Calculated properties

Task: estimate the HSE06 hybrid DFT result for Rb2DyBiSe4 (P2/m) (remark: 4f levels left out).
Answer: calculated energy band gap 2.43 eV

Q: What does HSE06 hybrid DFT give for La$_3$Ni$_2$RhSn$_3$ (P$\bar{6}$2m)?
A: The calculated energy band gap is 0.00 eV.